formula; space group; case; functional; result
CuV8O20; Amm2; (001) surface; r2SCAN; γ_surf 0.1 J/m²
Ti8O13; R-3; -; r2SCAN+U; "largest local moment 0.63 μB; magnetization 0.00 T; min(E_non-FM) − E_FM -7 meV per magnetic atom"